Task: estimate the GGA-PBEsol result for Ca3Mg3N4 (C2) (remark: doubtful).
Answer: hole effective mass m_h* harmonically averaged over directions 0.615 m0

Task: estimate the GAM result for B7P2Bi3Sb2 (R3m).
Answer: mean atomic volume 17.3 Å^3/atom